With r2SCAN on HSE06 geometries, we obtain for the complex formed by a H interstitial and substitutional Mn on the Ga site in GaN (charge +1, spin 2, about Cs symmetry, nucleus: Ga with 4 N at 1.92 to 1.99 Å, 2.78 Å from the atom with the most spin) (remark: the isotropic part lacks core polarization; in a test radical the isotropic part was over 25% off the all-electron value) an isotropic ⁶⁹Ga hyperfine coupling a of 14.3 MHz and an axial ⁶⁹Ga hyperfine coupling b (A∥ = a + 2b) of 1.05 MHz.